First-principles data

| Crystal | Case | Functional | Remark | Vacuum-level shift ΔE$_{vac}$ from the unmodified surface, with the slab-interior potential as reference [eV] |
|---|---|---|---|---|
| initially bare Si0.5Ge0.5(100), with buckled dimers (p(2×2)), after adsorbing 4.9 HCl per nm² | lateral cell area of 1.23 nm² | r2SCAN+rVV10 | a rebuilt layer, which a real surface needn't reach; one random arrangement of the alloy; this method missed its lab check on level shifts | 0.29 |
| initially bare monoclinic ZrO$_{2}$ (-111) surface after exchanging 0.8 O nm⁻² for 2 Cl apiece | lateral cell area of 1.33 nm² | rev-vdW-DF2//r2SCAN+rVV10 | - | 0.36 |
| AlN(10-10), with one NH2 on each top Al and one H on each top N, after replacing 4.3 NH2 per nm² by Cl | lateral cell area of 0.93 nm² | r2SCAN+rVV10 | - | 0.65 |
| rearranged form of bare β-Ga2O3(010), after replacing 5.1 O per nm² by S | lateral cell area of 1.37 nm² | HSE06//r2SCAN+rVV10 | - | 0.16 |
| hydroxylated bixbyite In2O3(111), with 3.4 bridging OH per nm², after adsorbing 2.3 HCl per nm² | 1.78 nm² cell | HSE06//r2SCAN+rVV10 | a rebuilt layer, which a real surface needn't reach | 1.11 |
| clean p(2×2)-reconstructed Ge(100) surface with asymmetric (buckled) dimers after uptake of 3.1 HBr/nm² | lateral cell area of 1.28 nm² | rev-vdW-DF2//r2SCAN+rVV10 | r2SCAN+rVV10 missed its lab check on level shifts | 0.79 |
| F-substituted α-Al$_{2}$O$_{3}$(0001) (initially bare, 7.3 O replaced per nm², 2 F per replaced O) | lateral cell area of 1.37 nm² | rev-vdW-DF2//r2SCAN+rVV10 | a rebuilt layer, which a real surface needn't reach | 2.56 |
| Si(111) with one H on every top Si atom after H→I exchange of 2.6 per nm² | lateral cell area of 1.15 nm² | rev-vdW-DF2//r2SCAN+rVV10 | r2SCAN+rVV10 missed its lab check on level shifts | 0.35 |
| (0001) surface of 4H-polytype SiC after F displaces 3.1 OH per nm² from an adlayer of one OH on each top Si | lateral cell area of 0.98 nm² | RPBE//r2SCAN+rVV10 | on the hexagonally stacked one of this polytype's two terraces; r2SCAN+rVV10 missed its lab check on level shifts; the starting surface has a lower form | 0.48 |
| initially clean wurtzite-structure ZnO(10-10) after S-for-O substitution at 6.0 nm⁻² | lateral cell area of 1.34 nm² | rev-vdW-DF2//r2SCAN+rVV10 | - | 0.26 |
| previously adsorbate-free noncrystalline InGaZnO$_{4}$ surface in which 12.0 oxygen atoms per nm² have been exchanged for sulfur | lateral cell area of 1.16 nm² | HSE06//r2SCAN+rVV10 | a rebuilt layer, which a real surface needn't reach; one patch of a glass that a learned potential made; the slab may be too thin | 0.38 |
| initially bare bixbyite Y2O3(111), after replacing 4.6 O per nm² by 2 Cl each | 1.94 nm² cell | HSE06//r2SCAN+rVV10 | a rebuilt layer, which a real surface needn't reach | 1.29 |
| reconstructed hydroxylated hexagonal La$_{2}$O$_{3}$(0001) (OH-terminated) with 10.0 OH/nm² replaced by F | lateral cell area of 1.20 nm² | HSE06//r2SCAN+rVV10 | a rebuilt layer, which a real surface needn't reach | 1.45 |
| hydroxylated monoclinic HfO$_{2}$ (-111) slab, 2.3 terminal OH and 2.3 bridging OH per nm², 1.5 OH per nm² replaced by Cl | lateral cell area of 1.31 nm² | HSE06//r2SCAN+rVV10 | - | 0.07 |
| (0001)-oriented α-quartz SiO$_{2}$ taken from a bare surface of siloxane bridges to a loading of 2.8 adsorbed HCl per nm² | lateral cell area of 1.44 nm² | RPBE//r2SCAN+rVV10 | a rebuilt layer, which a real surface needn't reach | -0.08 |
| hydroxylated anatase TiO$_{2}$(001) [4.7 terminal OH nm⁻², 4.7 OH nm⁻² → Br] | lateral cell area of 1.28 nm² | RPBE//r2SCAN+rVV10 | - | 0.69 |